We ran r2SCAN on HSE06 geometries on an Y<sub>Hf</sub>-Si<sub>Hf</sub> pair in monoclinic hafnium oxide (P2<sub>1</sub>/c, no. 14) (charge 0, spin 1/2, about C1 symmetry, nucleus: Hf with 7 O at 2.01 to 2.27 Å, 2.12 Å from the atom with the most spin) (remark: a lower, rearranged state exists; the isotropic part lacks core polarization) and found that its ¹⁷⁷Hf Fermi contact hyperfine interaction is -19.2 MHz and its dipolar ¹⁷⁷Hf hyperfine coupling constant T (A∥ = a<sub>iso</sub> + 2T) is 0.75 MHz.